Calculated properties

PbSb₂Te₄ (R3̄m, #166), temperature: 600, bands: hse06, doping: 20 | r²SCAN's bands fitted to HSE06's (with spin-orbit coupling) | band gap of the bands used, in HSE06 with spin-orbit coupling, negative for an overlap 0.12 eV
ordered Mg₀.₇₅Zn₀.₂₅Se (P4̄3m, #215), temperature: 900, bands: hse06, doping: 19 | r²SCAN's bands fitted to HSE06's (with spin-orbit coupling) | band gap of the bands used, in HSE06 with spin-orbit coupling, negative for an overlap 3.11 eV
Cu₂ZnSiTe₂Se₂ (C2, #5), temperature: 600, bands: hse06, doping: 19 | r²SCAN's bands fitted to HSE06's (with spin-orbit coupling) | band gap of the bands used, in HSE06 with spin-orbit coupling, negative for an overlap 1.24 eV
CdAlSbTe (R3m), temperature: 600, bands: hse06, doping: 19 | r²SCAN's bands fitted to HSE06's (with spin-orbit coupling) | band gap of the bands used, in HSE06 with spin-orbit coupling, negative for an overlap 1.52 eV
La₂ZnO₄ (Pnma, #62), temperature: 900, bands: hse06, doping: 19 | r²SCAN's bands fitted to HSE06's (with spin-orbit coupling) | band gap of the bands used, in HSE06 with spin-orbit coupling, negative for an overlap 4.36 eV
BiSb₃Te₆ (R3m, #160), temperature: 300, bands: hse06, doping: 19 | r²SCAN's bands fitted to HSE06's (with spin-orbit coupling) | band gap of the bands used, in HSE06 with spin-orbit coupling, negative for an overlap 0.11 eV
Bi₂SnTe₄ (R3̄m, #166), temperature: 600, bands: hse06, doping: 20 | r²SCAN's bands fitted to HSE06's (with spin-orbit coupling) | band gap of the bands used, in HSE06 with spin-orbit coupling, negative for an overlap 0.00 eV
Cu₂BeSiTe₄ (I4̄2m, #121), temperature: 600, bands: hse06, doping: 19 | r²SCAN's bands fitted to HSE06's (with spin-orbit coupling) | band gap of the bands used, in HSE06 with spin-orbit coupling, negative for an overlap 0.62 eV
Cu2HgSiSe2S2 (C2), temperature: 600, bands: hse06, doping: 19 | r²SCAN's bands fitted to HSE06's (with spin-orbit coupling) | band gap of the bands used, in HSE06 with spin-orbit coupling, negative for an overlap 1.19 eV
HgGa4Sb4Te (Cm), temperature: 600, bands: hse06, doping: 19 | r²SCAN's bands fitted to HSE06's (with spin-orbit coupling) | band gap of the bands used, in HSE06 with spin-orbit coupling, negative for an overlap 0.38 eV
BaSe₂S (P2₁, #4), temperature: 600, bands: hse06, doping: 19 | r²SCAN's bands fitted to HSE06's (with spin-orbit coupling) | band gap of the bands used, in HSE06 with spin-orbit coupling, negative for an overlap 2.04 eV
MgAl₂GeN₄ (I4̄2m, #121), temperature: 300, bands: hse06, doping: 19 | r²SCAN's bands fitted to HSE06's (with spin-orbit coupling) | band gap of the bands used, in HSE06 with spin-orbit coupling, negative for an overlap 4.69 eV
Hg2CdTe3 (Cc), temperature: 600, bands: hse06, doping: 19 | r²SCAN's bands fitted to HSE06's (with spin-orbit coupling) | band gap of the bands used, in HSE06 with spin-orbit coupling, negative for an overlap 0.18 eV
CuAlTeS (Cc, #9), temperature: 600, bands: hse06, doping: 19 | r²SCAN's bands fitted to HSE06's (with spin-orbit coupling) | band gap of the bands used, in HSE06 with spin-orbit coupling, negative for an overlap 2.45 eV
Ga₄SnSb₂Te (I4̄2m, #121), temperature: 900, bands: hse06, doping: 20 | r²SCAN's bands fitted to HSE06's (with spin-orbit coupling) | band gap of the bands used, in HSE06 with spin-orbit coupling, negative for an overlap 0.63 eV
As₂TeSe₂ (C2/m, #12), temperature: 600, bands: hse06, doping: 19 | r²SCAN's bands fitted to HSE06's (with spin-orbit coupling) | band gap of the bands used, in HSE06 with spin-orbit coupling, negative for an overlap 0.92 eV
Pb₂Bi₂O₂S₃ (C2/m, #12), temperature: 900, bands: hse06, doping: 19 | r²SCAN's bands fitted to HSE06's (with spin-orbit coupling) | band gap of the bands used, in HSE06 with spin-orbit coupling, negative for an overlap 1.31 eV
chalcopyrite zinc tin phosphide (I4̄2d, #122), temperature: 300, bands: hse06, doping: 20 | r²SCAN's bands fitted to HSE06's (with spin-orbit coupling) | band gap of the bands used, in HSE06 with spin-orbit coupling, negative for an overlap 1.71 eV
BiSc₃S₆ (P2₁/m, #11), temperature: 900, bands: hse06, doping: 19 | r²SCAN's bands fitted to HSE06's (with spin-orbit coupling) | band gap of the bands used, in HSE06 with spin-orbit coupling, negative for an overlap 2.00 eV
Cu₂CdGeTe₂Se₂ (Fmm2, #42), temperature: 600, bands: hse06, doping: 19 | r²SCAN's bands fitted to HSE06's (with spin-orbit coupling) | band gap of the bands used, in HSE06 with spin-orbit coupling, negative for an overlap 0.51 eV
ordered AgTe₀.₅S₁.₅ (Cc, #9), temperature: 600, bands: hse06, doping: 19 | r²SCAN's bands fitted to HSE06's (with spin-orbit coupling) | band gap of the bands used, in HSE06 with spin-orbit coupling, negative for an overlap 1.93 eV
ZnGeAsP (I2₁2₁2₁, #24), temperature: 600, bands: hse06, doping: 19 | r²SCAN's bands fitted to HSE06's (with spin-orbit coupling) | band gap of the bands used, in HSE06 with spin-orbit coupling, negative for an overlap 1.59 eV
chalcopyrite magnesium germanium phosphide, temperature: 600, bands: hse06, doping: 19 | r²SCAN's bands fitted to HSE06's (with spin-orbit coupling) | band gap of the bands used, in HSE06 with spin-orbit coupling, negative for an overlap 2.10 eV
Bi4SnTe7 (P-3m1), temperature: 600, bands: hse06, doping: 20 | r²SCAN's bands fitted to HSE06's (with spin-orbit coupling) | band gap of the bands used, in HSE06 with spin-orbit coupling, negative for an overlap 0.11 eV